DFT results

HfO$_2$(-111) (monoclinic, hydroxylated, 2.3 terminal OH nm⁻² + 2.3 bridging OH nm⁻²), surface O atom (bonded to 3 Hf, and to Si of the adsorbate; 1.4 Å below the adsorbate-free surface's top heavy atom) beside the adsorbed product of the step O-SiH2(NEt2)* + H2O → O-SiH2(OH)* + HNEt2 (earlier: SiH2(NEt2)2 binds at O-H and loses NEt2 as HNEt2), adsorbate coverage of 0.76 per nm² by r2SCAN ΔSCF on r2SCAN+rVV10 geometries (remark: its lab check passed, but had no case like this; the product may have lower forms) → O 1s binding energy (referenced to the vacuum level of the adsorbate-free surface, calibrated to one measured line) 535.69 eV, O 1s binding energy shift relative to the substrate peak 0.48 eV, ΔBE_initial(O 1s) vs. substrate peak 0.02 eV, final-state (screening) contribution to the O 1s binding energy shift from the substrate line 0.46 eV